Calculated properties

When the reaction [C4H9S]* + WOCl4 → Cl* + [C4H9S]WOCl3* at a full inhibitor layer of butanethiol (bound by BuSH → C4H9S* + ½ H2; 5.6 per nm²), less one molecule per cell, on clean TiN(100) (10 Pa gas pressure, 1.78 nm² cell) is calculated with transition-state theory on optB88-vdW//r2SCAN+rVV10 (remark: not checked against measurements; from a constrained structure, not a true saddle; other bonds change too; the adsorbed precursor is ionized, so this holds only at about one per cell; the product can fall back, so it assumes a further step that takes 1 s; the reference layer relaxed to a lower form; the top may be a constrained point on the way into the layer; with estimated vibrations), the log10(r_net / s⁻¹) per site at 250 °C, competing reactions neglected is -0.6, the log10(r_net / s⁻¹) per site at 400 °C, competing reactions neglected is -3.6 and the log10(r_net / s⁻¹) per site at 550 °C, competing reactions neglected is -5.5.
We ran transition-state theory on rev-vdW-DF2//r2SCAN+rVV10 on the reaction Hf(NMe2)4 → Hf(NMe2)3* + NMe2* (Hf(NMe2)4 = tetrakis(dimethylamido)hafnium) at a full inhibitor layer of acetone (bound by acetone → C3H5O* + ½ H2; 4.7 per nm²), less one molecule per cell, on bare W(110) (1.48 nm² cell, gas at 10 Pa) (remark: not checked against measurements; from a constrained structure, not a true saddle; with estimated vibrations) and found that its base-10 logarithm of the unimolecular rate constant from the adsorbed state in s⁻¹ at 250 °C is -1.9.